DFT results

| Formula | Case | Theory | Remark | Ground-state QTAIM charge of Mo [e] | Mo Bader charge (core-hole state, incl. hole charge) [e] |
|---|---|---|---|---|---|
| 0.5 ML O(3-fold hollow)/Mo(110)-(2×1) | surface Mo atom (bonded to O and 10 Mo, and to O and C of the adsorbate; 1.1 Å below the adsorbate-free surface's top heavy atom) beside reacted tricarbonyl(2,3-dimethylbutadiene)ruthenium (split into C8H10O2Ru (on Mo and O) and CO (on Mo)), surface coverage 0.89 nm⁻² | r2SCAN on r2SCAN+rVV10 geometries | other products may be lower | 0.60 | 0.15 |